Relaxed structures from a DFT study of Mg on Al's site next to Si on Al's site in Al2O3 (R-3c)

They can include metastable forms and reference structures, such as a clean host or a free molecule. Learned potentials proposed many of the starting structures, and made any amorphous part.

A periodic cell (Al74MgO114Si), relaxed in DD-r2SCAN (32.2% exact exchange):
190
Lattice="4.7188 10.8976 -4.2966 7.0782 -9.5354 -4.2966 -11.797 -1.3622 -4.2966" pbc="T T T"
O -0.719 -1.463 -11.818
O 1.663 0.122 -11.806
O -0.911 1.359 -11.817
Al 0.004 0.001 -10.977
Al -0.001 -2.724 -10.506
Al -2.352 1.36 -10.51
Al 2.344 1.375 -10.486
O -1.633 -5.335 -9.656
O -3.806 -4.085 -9.66
O 0.911 -4.085 -9.661
O -1.634 -2.836 -9.662
O 3.082 -2.833 -9.667
O -3.994 -1.254 -9.663
O 0.727 -1.25 -9.674
O 5.441 -1.247 -9.664
O -1.442 -0.003 -9.669
O 3.278 0.015 -9.685
O -3.979 1.25 -9.69
O 0.718 1.252 -9.662
O 5.443 1.255 -9.664
O -1.631 2.836 -9.673
O 3.084 2.831 -9.664
O -3.804 4.085 -9.663
O 0.918 4.084 -9.664
O -1.635 5.341 -9.666
Al -4.715 -5.454 -8.833
Al 0.004 -5.437 -8.822
Al -2.357 -1.364 -8.83
Al 2.361 -1.357 -8.837
Al 7.077 -1.366 -8.825
Al -4.704 2.711 -8.824
Al -0.003 2.726 -8.825
Al 4.718 2.724 -8.82
Al -2.358 6.816 -8.833
Al -4.722 -8.173 -8.354
Al -2.364 -4.089 -8.356
Al 2.361 -4.084 -8.354
Al -4.706 0.001 -8.353
Al -0.002 -0.001 -8.354
Al 4.722 0 -8.35
Al 9.439 -0.001 -8.354
Al -2.353 4.095 -8.352
Al 2.357 4.083 -8.35
Al -4.716 8.17 -8.356
O -0.848 -9.462 -7.553
O -0.692 -6.795 -7.553
O -3.091 -8.294 -7.498
O -5.44 -6.702 -7.518
O -3.262 -5.461 -7.518
O 1.44 -5.437 -7.498
O -5.434 -4.202 -7.517
O -0.726 -4.227 -7.509
O 3.994 -4.198 -7.518
O -3.083 -2.618 -7.515
O 1.632 -2.616 -7.521
O 6.347 -2.609 -7.518
O -0.908 -1.371 -7.521
O 3.802 -1.364 -7.529
O 8.522 -1.359 -7.515
O -5.631 -1.349 -7.496
O -3.065 -0.116 -7.519
O 1.636 -0.111 -7.529
O 6.356 -0.107 -7.515
O -5.322 1.487 -7.544
O -0.72 1.472 -7.515
O 3.996 1.472 -7.519
O 8.715 1.472 -7.529
O -3.239 2.748 -7.51
O 1.448 2.722 -7.515
O 6.164 2.725 -7.519
O -5.455 3.971 -7.496
O -0.715 3.98 -7.518
O 3.994 3.975 -7.519
O 8.717 3.975 -7.529
O -7.805 5.578 -7.52
O -3.083 5.568 -7.517
O 1.636 5.562 -7.529
O -5.63 6.812 -7.515
O -0.915 6.813 -7.518
O -3.078 8.078 -7.518
Mg -7.079 1.362 -6.798
Al -7.078 -6.815 -6.68
Al -2.356 -6.825 -6.682
Al 2.345 -6.808 -6.682
Al -4.725 -2.722 -6.68
Al -0.002 -2.729 -6.681
Al 4.715 -2.723 -6.68
Al 9.432 -2.726 -6.685
Al -2.359 1.367 -6.685
Al 2.361 1.357 -6.677
Al 7.081 1.367 -6.677
Al -4.719 5.443 -6.68
Al 4.713 5.449 -6.677
Al 0.002 5.451 -6.68
Al -2.35 9.546 -6.682
Al 2.355 -9.555 -6.189
Al -4.716 -5.451 -6.207
Al 4.714 -5.451 -6.207
Al 0.018 -5.443 -6.189
Al -2.359 -1.362 -6.209
Al 2.353 -1.369 -6.213
Al 7.075 -1.36 -6.201
Al -7.093 -1.345 -6.209
Al -9.416 2.728 -6.209
Al -4.728 2.703 -6.209
Al 0.003 2.725 -6.201
Al 4.718 2.724 -6.194
Al -2.36 6.815 -6.207
Al 2.356 6.818 -6.213
Al 7.077 6.807 -6.201
O 3.065 -8.066 -5.389
O 0.909 -6.811 -5.368
O 5.63 -6.812 -5.371
O -1.626 -5.572 -5.389
O 3.078 -5.562 -5.368
O 7.809 -5.564 -5.365
O -8.717 -3.978 -5.364
O -3.995 -3.978 -5.371
O 0.725 -3.973 -5.365
O 5.442 -3.98 -5.37
O -6.165 -2.715 -5.365
O -1.446 -2.73 -5.377
O 3.271 -2.73 -5.376
O -8.72 -1.471 -5.359
O -3.994 -1.472 -5.365
O 0.718 -1.475 -5.372
O 5.44 -1.473 -5.366
O -1.639 0.108 -5.365
O 3.071 0.096 -5.394
O -3.805 1.357 -5.359
O 0.911 1.361 -5.366
O 5.633 1.362 -5.363
O -1.635 2.613 -5.364
O 3.081 2.613 -5.363
O -4.005 4.192 -5.365
O 0.723 4.198 -5.366
O 5.44 4.198 -5.363
O -1.45 5.449 -5.37
O 3.266 5.464 -5.394
O 0.718 6.705 -5.376
O 5.441 6.703 -5.366
O 3.081 8.288 -5.372
O 0.915 9.531 -5.365
O -6.378 0.113 -5.267
O -8.511 1.38 -5.267
O -6.347 2.593 -5.267
Al 4.713 -8.174 -4.54
Al -2.357 -4.091 -4.54
Al 2.362 -4.086 -4.528
Al -9.451 -0.002 -4.526
Al -4.711 -0.011 -4.526
Al -0.003 -0.002 -4.533
Al 4.699 -0.007 -4.527
Al -2.366 4.085 -4.536
Al 2.363 4.106 -4.527
Al 4.718 8.177 -4.533
Al 2.356 -6.808 -4.053
Al -4.718 -2.727 -4.057
Al -0.001 -2.723 -4.057
Al 4.723 -2.735 -4.055
Al 2.354 1.35 -4.056
Si -7.079 1.362 -4.15
Al -2.359 1.367 -4.059
Al -0.012 5.45 -4.055
Al 4.71 5.459 -4.056
O -5.539 1.272 -3.256
O 1.632 -5.34 -3.219
O -0.914 -4.086 -3.233
O 3.804 -4.096 -3.221
O -3.082 -2.831 -3.224
O 1.634 -2.838 -3.219
O -5.429 -1.254 -3.202
O -0.734 -1.253 -3.224
O 3.999 -1.294 -3.213
O -3.298 0.017 -3.212
O 1.431 -0.013 -3.223
O 3.948 1.14 -3.247
O -0.726 1.253 -3.218
O -3.099 2.83 -3.222
O 1.647 2.826 -3.2
O -0.922 4.082 -3.221
O 3.731 4.183 -3.247
O 1.598 5.357 -3.213
Al -2.363 -1.359 -2.384
Al 2.363 -1.366 -2.388
Al 0.004 2.727 -2.383
Al -0.001 -0.002 -1.913
O 0.912 -1.36 -1.069
O -1.641 -0.108 -1.08
O 0.722 1.47 -1.068

A periodic cell (Al74MgO114Si, charge -2), relaxed in DD-r2SCAN (32.2% exact exchange):
190
Lattice="4.7188 10.8976 -4.2966 7.0782 -9.5354 -4.2966 -11.797 -1.3622 -4.2966" pbc="T T T"
O -0.72 -1.483 -11.842
O 1.643 0.118 -11.836
O -0.923 1.363 -11.835
Al 0.002 -0.003 -10.802
Al -0.001 -2.729 -10.535
Al -2.355 1.358 -10.525
Al 2.356 1.362 -10.519
O 0.764 -1.34 -9.795
O -1.529 -0.006 -9.775
O 0.761 1.327 -9.776
O -1.641 -5.331 -9.653
O -3.806 -4.078 -9.659
O 0.913 -4.107 -9.682
O -1.634 -2.835 -9.657
O 3.079 -2.839 -9.668
O -3.99 -1.253 -9.664
O 5.44 -1.257 -9.659
O 3.274 -0.002 -9.66
O 5.456 1.244 -9.684
O -4 1.256 -9.671
O -1.638 2.837 -9.659
O 3.089 2.841 -9.673
O -3.802 4.088 -9.659
O 0.906 4.099 -9.687
O -1.636 5.343 -9.664
Al 2.259 -1.354 -8.878
Al -2.298 -1.296 -8.872
Al 0.029 2.649 -8.87
Al -4.709 -5.454 -8.827
Al -0.003 -5.445 -8.829
Al 7.082 -1.349 -8.825
Al -4.717 2.719 -8.835
Al 4.725 2.704 -8.821
Al -2.372 6.81 -8.826
Al -4.719 -8.191 -8.352
Al -2.36 -4.065 -8.353
Al 2.363 -4.092 -8.366
Al -4.716 -0.009 -8.368
Al 9.455 0.011 -8.353
Al -2.35 4.08 -8.352
Al 2.339 4.082 -8.36
Al -4.736 8.184 -8.353
Al 4.708 -0.009 -8.349
O -3.061 -8.257 -7.568
O 1.586 -0.191 -7.569
O 8.684 1.479 -7.567
O -5.621 6.775 -7.575
O -0.908 -9.536 -7.519
O -5.439 -6.701 -7.518
O -0.727 -6.703 -7.515
O 1.447 -5.463 -7.525
O -3.271 -5.434 -7.52
O -5.442 -4.201 -7.518
O -0.723 -4.209 -7.514
O 4.004 -4.203 -7.52
O 1.64 -2.659 -7.513
O -3.076 -2.604 -7.501
O 6.362 -2.614 -7.515
O -5.632 -1.368 -7.517
O -0.888 -1.377 -7.499
O 3.798 -1.369 -7.502
O 8.53 -1.356 -7.516
O -3.085 -0.112 -7.513
O 6.362 -0.12 -7.519
O -0.763 1.431 -7.523
O -5.449 1.47 -7.524
O 4.113 1.488 -7.547
O -3.287 2.726 -7.517
O 6.196 2.744 -7.511
O 1.359 2.801 -7.549
O -5.439 3.977 -7.519
O -0.758 3.986 -7.488
O 3.989 3.982 -7.521
O 8.719 3.984 -7.519
O -7.805 5.555 -7.519
O -3.081 5.558 -7.518
O 1.63 5.576 -7.522
O -0.92 6.817 -7.517
O -3.088 8.062 -7.514
Si 0.015 -0.008 -7.049
Al -7.069 -6.819 -6.674
Al -2.375 -6.815 -6.684
Al 2.358 -6.817 -6.679
Al -4.732 -2.731 -6.684
Al 4.733 -2.732 -6.684
Al 9.441 -2.714 -6.675
Al -7.085 1.363 -6.683
Mg 2.401 1.413 -6.695
Al 7.082 1.364 -6.69
Al 4.72 5.439 -6.679
Al -4.72 5.459 -6.69
Al -0.007 5.465 -6.685
Al -2.367 9.538 -6.672
Al 0.044 -2.817 -6.626
Al -2.443 1.375 -6.633
Al 2.361 -9.539 -6.2
Al -4.721 -5.452 -6.206
Al -0.009 -5.5 -6.202
Al 4.725 -5.453 -6.207
Al -7.084 -1.364 -6.206
Al -2.421 -1.392 -6.179
Al 2.42 -1.397 -6.181
Al 7.086 -1.353 -6.201
Al -9.435 2.731 -6.19
Al -4.752 2.747 -6.209
Al 4.728 2.718 -6.204
Al 0.025 2.804 -6.178
Al -2.371 6.817 -6.2
Al 2.358 6.814 -6.205
Al 7.082 6.81 -6.196
O 3.091 -8.058 -5.379
O 0.92 -6.834 -5.37
O 5.633 -6.806 -5.377
O -1.646 -5.56 -5.371
O 3.087 -5.565 -5.37
O 7.798 -5.549 -5.367
O 0.716 -4.069 -5.352
O -8.71 -3.976 -5.371
O -4 -3.974 -5.371
O 5.459 -3.986 -5.373
O 3.308 -2.768 -5.362
O -6.176 -2.732 -5.37
O -1.441 -2.734 -5.369
O -8.714 -1.473 -5.377
O -4.039 -1.482 -5.363
O 5.449 -1.48 -5.365
O -6.36 0.108 -5.368
O -8.516 1.36 -5.365
O -3.872 1.401 -5.359
O 5.645 1.351 -5.366
O -6.369 2.618 -5.367
O -1.652 2.613 -5.375
O -3.994 4.2 -5.373
O 5.454 4.207 -5.372
O 0.736 4.263 -5.358
O -1.45 5.461 -5.363
O 3.275 5.461 -5.365
O 0.72 6.726 -5.374
O 5.437 6.699 -5.375
O 3.082 8.281 -5.384
O 0.914 9.529 -5.375
O 0.846 -1.676 -5.289
O -1.854 0.097 -5.286
O 3.084 0.064 -5.317
O 3.175 2.674 -5.289
O 0.937 1.607 -5.196
Al 0.025 0.036 -4.708
Al 4.737 -8.182 -4.538
Al -2.36 -4.09 -4.53
Al 2.358 -4.107 -4.522
Al -9.453 -0.008 -4.536
Al -4.737 0.009 -4.523
Al 4.71 -0.006 -4.53
Al -2.357 4.087 -4.535
Al 2.381 4.095 -4.512
Al 4.719 8.192 -4.543
Al 2.373 -6.818 -4.057
Al -4.731 -2.723 -4.058
Al 4.722 -2.737 -4.057
Al -7.09 1.359 -4.059
Al 2.371 1.394 -4.069
Al 0.011 5.461 -4.057
Al 4.723 5.458 -4.06
Al 0.012 -2.731 -4.02
Al -2.374 1.357 -4.022
O 1.645 -5.352 -3.215
O -0.915 -4.092 -3.216
O 3.817 -4.101 -3.217
O 1.651 -2.869 -3.193
O -3.086 -2.827 -3.233
O -5.455 -1.259 -3.223
O -0.732 -1.255 -3.246
O 4.006 -1.271 -3.21
O -3.31 0.004 -3.196
O 1.446 0.001 -3.244
O 4.004 1.246 -3.206
O -5.456 1.254 -3.22
O -0.743 1.259 -3.219
O -3.087 2.839 -3.219
O 1.672 2.876 -3.168
O -0.906 4.087 -3.231
O 3.823 4.121 -3.19
O 1.64 5.362 -3.213
Al -2.356 -1.358 -2.389
Al 2.355 -1.356 -2.395
Al 0.012 2.72 -2.392
Al 0 0.003 -1.975
O 0.914 -1.36 -1.103
O -1.636 -0.115 -1.098
O 0.721 1.473 -1.096

A periodic cell (Al74MgO114Si), relaxed in r2SCAN:
190
Lattice="4.7594 10.9914 -4.332 7.1392 -9.6175 -4.332 -11.8986 -1.3739 -4.332" pbc="T T T"
O -0.725 -1.476 -11.915
O 1.677 0.123 -11.903
O -0.919 1.371 -11.914
Al 0.004 0.001 -11.07
Al -0.002 -2.747 -10.59
Al -2.372 1.372 -10.594
Al 2.363 1.387 -10.569
O 0.733 -1.261 -9.753
O 3.306 0.015 -9.765
O -4.014 1.26 -9.771
O -1.646 2.861 -9.752
O -1.647 -5.381 -9.736
O -3.839 -4.12 -9.74
O 0.919 -4.12 -9.741
O -1.649 -2.86 -9.742
O 3.108 -2.857 -9.747
O -4.029 -1.264 -9.742
O 5.487 -1.258 -9.743
O -1.454 -0.003 -9.748
O 0.724 1.263 -9.741
O 5.49 1.266 -9.744
O 3.11 2.856 -9.744
O -3.837 4.12 -9.742
O 0.926 4.12 -9.743
O -1.649 5.387 -9.745
Al -4.756 -5.501 -8.908
Al 0.004 -5.483 -8.897
Al -2.377 -1.376 -8.905
Al 2.381 -1.369 -8.912
Al 7.138 -1.378 -8.899
Al -4.745 2.734 -8.898
Al -0.003 2.75 -8.899
Al 4.759 2.748 -8.895
Al -2.378 6.875 -8.908
Al -4.763 -8.243 -8.42
Al -2.385 -4.124 -8.422
Al 2.381 -4.12 -8.42
Al -4.747 0.001 -8.419
Al -0.002 -0.001 -8.42
Al 4.763 0 -8.416
Al 9.52 -0.001 -8.42
Al -2.373 4.131 -8.418
Al 2.377 4.118 -8.416
Al -4.756 8.24 -8.422
O -0.856 -9.545 -7.616
O -3.118 -8.366 -7.559
O -0.7 -6.852 -7.616
O -5.487 -6.759 -7.58
O -3.291 -5.508 -7.58
O 1.452 -5.483 -7.56
O -0.732 -4.263 -7.571
O -5.481 -4.238 -7.579
O 4.029 -4.234 -7.58
O -3.109 -2.64 -7.577
O 1.646 -2.638 -7.582
O 6.402 -2.631 -7.58
O -5.68 -1.36 -7.558
O -0.916 -1.383 -7.583
O 3.835 -1.376 -7.591
O 8.595 -1.371 -7.577
O -3.091 -0.118 -7.581
O 1.65 -0.112 -7.591
O 6.411 -0.108 -7.577
O -5.368 1.501 -7.607
O -0.726 1.485 -7.577
O 4.031 1.484 -7.581
O 8.79 1.485 -7.591
O 1.46 2.745 -7.577
O 6.217 2.749 -7.581
O -3.266 2.771 -7.572
O -5.502 4.005 -7.558
O -0.721 4.014 -7.58
O 4.029 4.009 -7.581
O 8.792 4.009 -7.591
O -7.873 5.626 -7.581
O -3.109 5.616 -7.579
O 1.65 5.61 -7.591
O -5.679 6.871 -7.577
O -0.923 6.871 -7.58
O -3.105 8.147 -7.58
Mg -7.14 1.374 -6.857
Al -7.139 -6.874 -6.737
Al -2.376 -6.884 -6.739
Al 2.365 -6.866 -6.739
Al -0.002 -2.752 -6.738
Al -4.765 -2.746 -6.737
Al 4.755 -2.746 -6.737
Al 9.513 -2.749 -6.742
Al -2.379 1.379 -6.742
Al 2.382 1.368 -6.734
Al 7.142 1.379 -6.734
Al -4.76 5.49 -6.737
Al 0.003 5.498 -6.737
Al 4.753 5.496 -6.734
Al -2.37 9.628 -6.739
Al -4.757 -5.498 -6.256
Al 4.755 -5.498 -6.256
Al -7.155 -1.357 -6.259
Al -2.379 -1.374 -6.258
Al 2.374 -1.38 -6.262
Al -4.768 2.726 -6.259
Al -9.497 2.752 -6.259
Al -2.38 6.873 -6.256
Al 2.377 6.877 -6.262
Al 2.376 -9.638 -6.237
Al 0.019 -5.489 -6.237
Al 7.136 -1.372 -6.25
Al 0.003 2.749 -6.25
Al 4.759 2.748 -6.243
Al 7.138 6.866 -6.25
O 3.092 -8.136 -5.433
O 0.917 -6.87 -5.412
O 5.679 -6.871 -5.415
O -1.64 -5.62 -5.433
O 3.104 -5.61 -5.411
O 7.876 -5.612 -5.409
O -8.792 -4.013 -5.408
O -4.029 -4.012 -5.415
O 0.731 -4.007 -5.409
O 5.489 -4.014 -5.414
O -1.459 -2.753 -5.421
O 3.3 -2.754 -5.42
O -6.218 -2.738 -5.409
O -8.796 -1.484 -5.404
O -4.029 -1.485 -5.409
O 0.724 -1.488 -5.416
O 5.486 -1.486 -5.41
O -1.653 0.109 -5.41
O 3.098 0.097 -5.439
O -3.837 1.368 -5.404
O 0.919 1.372 -5.41
O 5.682 1.374 -5.407
O -1.649 2.636 -5.408
O 3.108 2.635 -5.407
O -4.04 4.228 -5.409
O 0.729 4.234 -5.41
O 5.487 4.234 -5.407
O -1.462 5.496 -5.414
O 3.294 5.512 -5.439
O 0.724 6.762 -5.42
O 5.488 6.761 -5.41
O 3.108 8.36 -5.416
O 0.923 9.613 -5.409
O -6.431 0.114 -5.313
O -8.586 1.389 -5.313
O -6.403 2.618 -5.313
Al 4.753 -8.245 -4.58
Al -2.377 -4.126 -4.58
Al 2.382 -4.121 -4.567
Al -9.533 -0.003 -4.565
Al -4.751 -0.011 -4.565
Al -0.003 -0.002 -4.573
Al 4.739 -0.006 -4.566
Al -2.386 4.12 -4.576
Al 2.384 4.142 -4.566
Al 4.758 8.247 -4.573
Si -7.14 1.374 -4.183
Al 2.377 -6.866 -4.084
Al -4.759 -2.751 -4.088
Al 4.763 -2.759 -4.086
Al -0.001 -2.746 -4.088
Al -2.38 1.379 -4.09
Al 2.374 1.361 -4.087
Al -0.012 5.497 -4.086
Al 4.751 5.506 -4.087
O -0.922 -4.121 -3.259
O -3.108 -2.855 -3.25
O -0.74 -1.264 -3.251
O 3.983 1.149 -3.275
O -5.585 1.283 -3.284
O 3.763 4.219 -3.275
O 1.647 -5.386 -3.245
O 3.836 -4.131 -3.248
O 1.648 -2.862 -3.245
O -5.475 -1.265 -3.228
O 4.033 -1.306 -3.24
O -3.326 0.017 -3.239
O 1.443 -0.013 -3.249
O -0.732 1.264 -3.245
O -3.125 2.855 -3.248
O 1.661 2.85 -3.226
O -0.93 4.117 -3.247
O 1.612 5.403 -3.24
Al -2.383 -1.371 -2.406
Al 2.383 -1.378 -2.41
Al 0.004 2.751 -2.405
Al -0.001 -0.002 -1.926
O 0.92 -1.372 -1.078
O -1.655 -0.109 -1.089
O 0.728 1.483 -1.077

A periodic cell (Al74MgO114Si, charge -2), relaxed in r2SCAN:
190
Lattice="4.7594 10.9914 -4.332 7.1392 -9.6175 -4.332 -11.8986 -1.3739 -4.332" pbc="T T T"
O -0.726 -1.497 -11.939
O 1.657 0.119 -11.933
O -0.931 1.375 -11.932
Al 0.002 -0.003 -10.891
Al -0.001 -2.753 -10.62
Al -2.375 1.37 -10.609
Al 2.377 1.374 -10.604
O 0.769 -1.351 -9.876
O -1.541 -0.005 -9.857
O 0.768 1.337 -9.857
O 0.92 -4.142 -9.762
O -4.035 1.266 -9.751
O 5.503 1.255 -9.764
O 3.116 2.865 -9.753
O 0.914 4.134 -9.767
O -1.656 -5.377 -9.733
O -3.839 -4.113 -9.738
O -1.648 -2.859 -9.737
O 3.105 -2.863 -9.747
O -4.025 -1.263 -9.743
O 5.487 -1.267 -9.738
O 3.302 -0.002 -9.739
O -1.651 2.861 -9.738
O -3.835 4.123 -9.739
O -1.65 5.389 -9.743
Al 2.276 -1.366 -8.954
Al -4.75 -5.501 -8.902
Al -0.003 -5.492 -8.904
Al 7.143 -1.361 -8.9
Al -2.316 -1.305 -8.948
Al -4.757 2.743 -8.91
Al 0.031 2.67 -8.946
Al 4.766 2.727 -8.896
Al -2.392 6.869 -8.9
Al -4.76 -8.261 -8.418
Al -2.38 -4.099 -8.42
Al 2.384 -4.127 -8.433
Al -4.757 -0.009 -8.435
Al 4.748 -0.009 -8.415
Al 9.536 0.011 -8.419
Al -2.369 4.115 -8.418
Al 2.358 4.117 -8.427
Al -4.777 8.254 -8.419
O -0.916 -9.618 -7.58
O -3.087 -8.328 -7.631
O -5.485 -6.758 -7.58
O -0.733 -6.76 -7.576
O -3.3 -5.481 -7.583
O 1.46 -5.51 -7.588
O -5.489 -4.237 -7.579
O -0.729 -4.245 -7.576
O 4.038 -4.239 -7.582
O 1.655 -2.681 -7.575
O -3.104 -2.627 -7.562
O 6.417 -2.636 -7.576
O -5.681 -1.38 -7.579
O -0.897 -1.392 -7.564
O 3.831 -1.38 -7.562
O 8.603 -1.368 -7.577
O 1.601 -0.192 -7.632
O -3.111 -0.113 -7.575
O 6.416 -0.121 -7.581
O -0.771 1.447 -7.587
O -5.496 1.483 -7.586
O 4.148 1.501 -7.61
O 8.758 1.492 -7.63
O -3.315 2.75 -7.579
O 1.37 2.824 -7.612
O 6.249 2.768 -7.573
O -5.486 4.011 -7.581
O 4.023 4.016 -7.582
O 8.794 4.019 -7.581
O -7.872 5.603 -7.581
O -3.108 5.607 -7.58
O 1.645 5.624 -7.584
O -5.67 6.833 -7.638
O -0.928 6.876 -7.579
O -3.114 8.132 -7.576
O -0.764 4.022 -7.549
Si 0.016 -0.008 -7.102
Mg 2.421 1.425 -6.754
Al -7.13 -6.878 -6.731
Al -2.396 -6.873 -6.742
Al 2.378 -6.876 -6.736
Al -4.773 -2.755 -6.741
Al 0.045 -2.841 -6.683
Al 4.774 -2.756 -6.741
Al 9.522 -2.737 -6.732
Al -7.146 1.375 -6.74
Al -2.463 1.387 -6.69
Al 7.143 1.376 -6.748
Al -4.761 5.506 -6.747
Al -0.007 5.513 -6.742
Al 4.761 5.486 -6.736
Al -2.387 9.62 -6.729
Al -4.761 -5.499 -6.254
Al -0.009 -5.547 -6.251
Al 4.766 -5.5 -6.255
Al -7.145 -1.375 -6.255
Al 4.768 2.742 -6.253
Al -4.793 2.77 -6.258
Al 2.378 6.872 -6.254
Al 2.381 -9.621 -6.249
Al -2.442 -1.404 -6.228
Al 2.442 -1.409 -6.229
Al 7.147 -1.364 -6.249
Al -9.517 2.754 -6.239
Al 0.025 2.828 -6.228
Al -2.392 6.875 -6.248
Al 7.143 6.869 -6.245
O 3.117 -8.127 -5.423
O 0.927 -6.893 -5.414
O 5.681 -6.864 -5.421
O -1.66 -5.608 -5.415
O 3.113 -5.613 -5.415
O 7.865 -5.597 -5.412
O 0.723 -4.102 -5.398
O -8.785 -4.01 -5.415
O -4.035 -4.009 -5.414
O 5.506 -4.02 -5.417
O -6.229 -2.756 -5.414
O -1.453 -2.757 -5.413
O 3.336 -2.792 -5.406
O -8.789 -1.486 -5.421
O -4.074 -1.494 -5.407
O 5.497 -1.493 -5.409
O -6.414 0.109 -5.412
O 3.111 0.066 -5.361
O -8.589 1.372 -5.409
O -3.904 1.413 -5.404
O 5.693 1.363 -5.41
O -6.424 2.64 -5.411
O -1.666 2.635 -5.419
O -4.028 4.236 -5.417
O 5.501 4.243 -5.417
O 0.743 4.299 -5.401
O -1.462 5.508 -5.406
O 3.303 5.507 -5.409
O 0.726 6.784 -5.418
O 5.484 6.756 -5.419
O 3.108 8.352 -5.428
O 0.922 9.611 -5.419
O 0.853 -1.687 -5.331
O -1.868 0.098 -5.328
O 3.2 2.696 -5.334
O 0.945 1.617 -5.24
Al 0.024 0.036 -4.747
Al 4.778 -8.253 -4.577
Al -2.381 -4.125 -4.569
Al 2.379 -4.142 -4.561
Al -9.535 -0.008 -4.575
Al -4.778 0.009 -4.562
Al 4.751 -0.006 -4.569
Al -2.377 4.122 -4.574
Al 2.402 4.13 -4.551
Al 4.76 8.262 -4.582
Al 2.393 -6.877 -4.088
Al 0.012 -2.754 -4.05
Al 4.762 -2.761 -4.088
Al -4.771 -2.746 -4.089
Al -7.151 1.371 -4.091
Al -2.394 1.369 -4.053
Al 2.392 1.405 -4.102
Al 0.011 5.507 -4.088
Al 4.764 5.505 -4.092
O -3.112 -2.852 -3.259
O -0.738 -1.266 -3.271
O 1.459 0.001 -3.27
O -0.915 4.122 -3.258
O 1.659 -5.398 -3.242
O -0.923 -4.127 -3.243
O 3.849 -4.136 -3.243
O 1.665 -2.893 -3.219
O -5.502 -1.269 -3.25
O 4.04 -1.281 -3.236
O -3.339 0.004 -3.222
O -5.502 1.265 -3.247
O -0.75 1.269 -3.244
O 4.038 1.257 -3.232
O -3.113 2.864 -3.246
O 1.686 2.9 -3.195
O 3.856 4.156 -3.216
O 1.655 5.408 -3.239
Al -2.377 -1.37 -2.41
Al 2.376 -1.368 -2.415
Al 0.012 2.744 -2.413
Al 0 0.003 -1.989
O 0.922 -1.372 -1.112
O -1.65 -0.116 -1.107
O 0.727 1.486 -1.105
